Simulation summary

formula	space group	theory	average distance d_avg from Cu to the 5 nearest atoms [Å]	average distance d_avg from Pd to the 5 nearest atoms [Å]
La4CuPdSn8	Cm, no. 8	PBEsol	2.598	2.649